DFT results

Crystal & Symmetry & System & Functional & Remark & Result \\
\hline
FeCu12In3 & P4/mmm & - & HSE & - & density of states N(E) averaged over approximately E_F ± 0.4 eV 0.262 states/eV per atom; spin polarization near the Fermi level -16.08 %; largest on-site spin moment 3.097 μB \\
TiWNi2Si2 & P21/m & - & DFT-LDA & - & density of states N(E) averaged over approximately E_F ± 0.4 eV 0.627 states/eV per atom \\
rhombohedral Ag8In3Sn & R3m, No. 160 & uniaxial [0001] strain of +1% & rev-vdW-DF2 & - & density of states N(E) averaged over approximately E_F ± 0.4 eV 0.353 states/eV per atom \\
rhombohedral PdPt3Se8 & R-3, No. 148 & - & r2SCAN+SOC & - & density of states N(E) averaged over approximately E_F ± 0.4 eV 0.606 states/eV per atom \\
trigonal ordered MoZrS2.5Te1.5 & P3m1, No. 156 & - & rVV10 & - & density of states N(E) averaged over approximately E_F ± 0.4 eV 0.451 states/eV per atom; polycrystalline shear modulus in the Voigt-Reuss-Hill approximation 14.78 GPa; Hill-averaged Young's modulus 39.70 GPa; C11 93.31 GPa; C12 55.44 GPa; C13 15.07 GPa \\
tetragonal Ti2MnAu9 & P4/mmm, No. 123 & - & GGA-PBEsol & doubtful & density of states N(E) averaged over approximately E_F ± 0.4 eV 1.049 states/eV per atom \\
triclinic Zr3NbTa6Si8 & P1, No. 1 & - & r²SCAN & - & density of states N(E) averaged over approximately E_F ± 0.4 eV 0.393 states/eV per atom \\
orthorhombic FeGaIn & Pmmm, No. 47 & collinear AFM, moments changing sign from one (010) plane to the next & GGA-PBEsol & - & density of states N(E) averaged over approximately E_F ± 0.4 eV 0.754 states/eV per atom; largest on-site spin moment 0.761 μB; E − E_FM (reference started ferromagnetic) -2.74 meV per Fe atom \\
trigonal VPt2S2Se4 & P-3m1, No. 164 & collinear AFM, moments changing sign from one (0001) plane to the next & rev-vdW-DF2 & - & density of states N(E) averaged over approximately E_F ± 0.4 eV 0.454 states/eV per atom; largest on-site spin moment 1.468 μB; ΔE with respect to the FM-initialized state -0.30 meV per V atom \\
trigonal ordered Hf0.5Zr0.5Fe2 & P-3m1, No. 164 & - & HSE & - & density of states N(E) averaged over approximately E_F ± 0.4 eV 0.327 states/eV per atom; spin polarization near the Fermi level 32.10 %; largest on-site spin moment 2.981 μB \\
orthorhombic WCrNi6 & Pmm2, No. 25 & uniaxial [010] strain of -2% & GGA-PBEsol & - & density of states N(E) averaged over approximately E_F ± 0.4 eV 0.903 states/eV per atom; largest on-site spin moment 1.152 μB; E_strained − E_unstrained 4.975 meV/atom; uniaxial stress (+ tensile, − compressive) -7.513 GPa \\
orthorhombic ordered Mg0.75Zn0.125Cd0.125Rh & Cmmm, No. 65 & at the lattice parameters of Mg6Pt8ZnCd & optPBE-vdW & - & density of states N(E) averaged over approximately E_F ± 0.4 eV 0.930 states/eV per atom \\
monoclinic La4AgS7 & C2/m, No. 12 & (010) biaxial strain, ε = +1.2% & HSE & doubtful: a missing or small moment may come from starting with too little spin, or none & density of states N(E) averaged over approximately E_F ± 0.4 eV 0.036 states/eV per atom \\
trigonal V2Sn3SSe9 & P3m1, No. 156 & - & r2SCAN+rVV10 & - & density of states N(E) averaged over approximately E_F ± 0.4 eV 0.361 states/eV per atom; spin polarization near the Fermi level 69.89 %; largest on-site spin moment 1.528 μB \\
Y3Pd4As4 & Immm & on the lattice of Y3Co4As4 & GGA-PBEsol & - & density of states N(E) averaged over approximately E_F ± 0.4 eV 0.387 states/eV per atom \\
cubic NbRu2Al & Pm-3m, No. 221 & - & r²SCAN & - & density of states N(E) averaged over approximately E_F ± 0.4 eV 0.283 states/eV per atom; total-energy difference E − E(ordered Fm-3m) 81.56 meV/atom \\
trigonal Sn2As2Se5 & P-3m1, No. 164 & P-3m1 chemical order, 0% hetero-pairs & DFT-LDA & - & density of states N(E) averaged over approximately E_F ± 0.4 eV 0.413 states/eV per atom \\
Ti6RuTeSe & P-62m & - & r²SCAN & - & density of states N(E) averaged over approximately E_F ± 0.4 eV 0.815 states/eV per atom; total-energy difference E − E(ordered P-6) 0.894 meV/atom \\
hexagonal PtPd15 & P-6m2, No. 187 & at the lattice parameters of PtAu15 & DFT-LDA & - & density of states N(E) averaged over approximately E_F ± 0.4 eV 2.224 states/eV per atom \\
monoclinic Sn2MnTe4 & C2/m, No. 12 & magnetic configuration: parallel & optB86b-vdW & - & density of states N(E) averaged over approximately E_F ± 0.4 eV 0.475 states/eV per atom; spin polarization near the Fermi level 15.93 %; largest on-site spin moment 3.599 μB \\
monoclinic LiMnS2 & C2/m, No. 12 & at 6 gigapascals & GGA-PBEsol & - & density of states N(E) averaged over approximately E_F ± 0.4 eV 0.566 states/eV per atom; largest on-site spin moment 2.134 μB \\
cubic Ni2AgPb & Fm-3m, No. 225 & - & HSE & - & density of states N(E) averaged over approximately E_F ± 0.4 eV 0.392 states/eV per atom \\
Ni6AlGaSi4 & P6/mmm & - & PBEsol+SOC & - & density of states N(E) averaged over approximately E_F ± 0.4 eV 0.357 states/eV per atom \\
orthorhombic WMo2CrC4 & Imm2, No. 44 & Imm2 chemical order, 67% hetero-pairs & r²SCAN & - & density of states N(E) averaged over approximately E_F ± 0.4 eV 0.246 states/eV per atom; total-energy difference E − E(ordered Amm2) -0.386 meV/atom \\